Calculated properties

formula  case  functional  remark  thermochemical threshold at 0 K [eV]
the gas-phase dissociative ionization e⁻ + nOctSH → CH3CH2CH2CH2CH2CH2CH2CHSH + H⁺ + 2 e⁻  parent molecule: 1-octanethiol  PBE0-D3(BJ)//ωB97X-D3(BJ)  not checked against measurements  17.43
dissociative electron attachment to gas-phase BClBr yielding Br⁻ and BCl  -  ωB97M-V//ωB97X-D3(BJ)  not checked against measurements  -0.71